## amorphous InGaZnO4 with a low mass density of 5.53 g cm⁻³, In atom (bonded to 5 O; 3.89 Å from the defect) at an O vacancy holding one H (charge +1; as H on metal; the missing O was bonded to 1 Ga and 2 Zn; nearest metals Ga at 1.7 Å, Zn at 2.0 Å, Ga at 3.0 Å, Zn at 3.1 Å and Ga at 3.7 Å)
LAK on r2SCAN geometries results
remark: such values missed their lab check, which had only other elements; a learned potential made the glass
indium-115 quadrupolar coupling C_Q: 160 MHz